When CH3OH(ads) → CH3O(ads) + H(ads) on acetylacetonate-covered Mo(321) (1.8 ligands/nm²) (1.67 nm² cell, acac: acetylacetonate) is calculated with r2SCAN+rVV10//rev-vdW-DF2 (remark: the same calculation in rev-vdW-DF2 missed its lab check on clean surfaces' barriers; the layer has a lower arrangement that the search missed; the clean surface's cell may differ in width), the ETS(covered) − ETS(clean), both relative to the gas phase is -0.10 eV.

We ran transition-state theory on RPBE//r2SCAN+rVV10 on the etch step (*Si)2(*SiCl)SiCl + Cl(g) → (*Si)(*SiCl)SiCl2 + *Si• (Cl• breaking the Si-Si back bond; biaxially strained by +2%) on (2×1) Si(100) with Cl on every dimer atom, one each (1.23 nm² cell) (remark: r2SCAN+rVV10 missed its lab check on barriers; a barrierless path may exist; semilocal DFT tends to lower or remove radicals' barriers; the saddle may be that of another motion) and found that its log10(k/s⁻¹) from the adsorbed state at 25 °C is 8.8.

We ran HSE06 hybrid DFT on Sb on Y's site in cubic Y2O3 (Ia-3) (on the Y site with 6 O neighbours at a mean 2.28 Å, net spin 0 μB at charge 0 and 1 μB at charge -1, in a metastable form at charge 0) (remark: one charge is never the lowest (negative U)) and found that its total mass-weighted distortion ΔQ (0/-1) is 5.90 amu^½ Å and its largest atomic displacement between the 0 and -1 charge states is 0.62 Å.

We ran HSE06 hybrid DFT on H_i defect near the interface of nitrided SiO2 on the (11-20) face of 4H-SiC (1.4 Å into the amorphous SiO2 from interface 1, bonded to 1 N at charge +1, bonded to 1 Si at charge -1) (remark: one site in one model; one charge is only metastable; the H stays a proton, with its electrons on the stack's own atoms; its depth differs with its charge; this method missed its lab check; includes rebonding) and found that its vertical 0-to-+1 level measured from the valence band maximum of 4H-SiC is 0.83 eV, its ionic relaxation energy in charge state +1 after a vertical transition from charge state 0 is 2.74 eV and its mass-weighted distortion ΔQ (+1/0) is 10.5 amu^½ Å.